{"compound": "CsHgRhF6", "space_group": "P312", "method": "r2SCAN shifted to the HSE06 gap", "onset of direct absorption at 1 per μm [eV]": 3.68, "calculated onset above band gap [eV]": 0.11, "onset of direct absorption at 10 per μm [eV]": 3.94, "direct absorption at 589 nm [per μm]": 0.00, "efficiency of an ideal solar cell 0.5 μm thick by direct absorption [%]": 0.6}
{"compound": "Sr2CoN2", "space_group": "I4/mmm", "method": "r2SCAN shifted to the HSE06 gap", "refractive index at 589 nm (across c)": 2.52, "refractive index at 589 nm (along c)": 2.79}